Task: estimate the DFT-PBEsol result for In3GaPSb3 [Amm2].
Answer: bulk modulus 47 GPa

Task: estimate the DFT-PBEsol result for LaHf2Ga2 [I4/mmm].
Answer: bulk modulus 88 GPa

Task: estimate the DFT (r2SCAN) result for Mn2GaSi [P4/mmm] (remark: doubtful).
Answer: bulk modulus 141 GPa

Task: estimate the HISS result for RhAuCu4 [F-43m, cubic].
Answer: bulk modulus 156 GPa

Task: estimate the hybrid DFT (HSE06) result for ScZrRuRh [F-43m, cubic].
Answer: bulk modulus 176 GPa

Q: What does DFT-PBEsol give for V2Sn [I4/mmm, tetragonal]?
A: The bulk modulus is 162 GPa.

Task: estimate the PET-MAD-S 1.6 (machine-learned potential) result for lithium indium telluride (LiInTe2) [R-3m, rhombohedral].
Answer: bulk modulus 34 GPa

Task: estimate the PET-OMat-S (machine-learned potential) result for AgInSeS [Pm, monoclinic].
Answer: bulk modulus 41 GPa

Q: What does PET-MAD-S 1.6+D3(BJ) (machine-learned potential) give for Ba6TiO8 [Fm-3m, cubic]?
A: The bulk modulus is 86 GPa.

Q: What does PET-OMAD-S (machine-learned potential) give for HgZn3TeS3 [Cm]?
A: The bulk modulus is 63 GPa.

Q: What does PET-OMAD-S (machine-learned potential) give for CsAuS [Cmcm, orthorhombic]?
A: The bulk modulus is 14 GPa.

Task: estimate the MACE-MPA-0 (machine-learned potential) result for Pb3SnSe3Te [R3m].
Answer: bulk modulus 42 GPa